First-principles data

## Sr4MnSnO8 (space group P4/mmm), Se substituting for O (next to 1 Sn), 1 in 16
DFT (LDA) results
remark: not the ground state
density of states within about 0.4 eV of the Fermi level: 0.221 states/eV per atom
spin polarisation near the Fermi level: 86.39 %
net spin moment of the cell: 6 μB
largest spin moment on one atom: 2.656 μB

## tetragonal cobalt distannide (space group I4/mcm), Ni incorporated on the Sn sublattice, Ni doping level: 6.25%
TM results
density of states within about 0.4 eV of the Fermi level: 0.685 states/eV per atom

## rhombohedral Na2AgPbCl6 (space group R3), neutral Ag on the Na site (site 2 of 2), 30-site supercell
hybrid DFT (HSE06) results
density of states within about 0.4 eV of the Fermi level: 0.221 states/eV per atom

## orthorhombic La3IrAu (space group Cmcm)
r2SCAN+SOC results
density of states within about 0.4 eV of the Fermi level: 0.882 states/eV per atom